crystal  case  functional  remark  result
an isolated pair of neutral Be and Cs atoms  lowest electronic state found, classical scattering by the repulsive part of the potential, by centre-of-mass energy  scalar-relativistic Hartree-Fock  not checked against measurements  cross section for momentum transfer at an energy of 100 eV 2.99 Å²; cross section for momentum transfer at an energy of 300 eV 1.52 Å²; cross section for momentum transfer at an energy of 1000 eV 0.651 Å²; cross section for momentum transfer at an energy of 3000 eV 0.262 Å²
CHCHC* on C-precovered Rh(111), 4.0 C nm⁻²  1.01 nm² cell  rev-vdW-DF2  the layer rearranges into a higher form than its reference, and a lower one may exist  nearest-neighbour C_ads–Rh_surf distance 1.93 Å; largest C-C bond length inside the adsorbate 1.43 Å; adsorbate C–H bond length 1.10 Å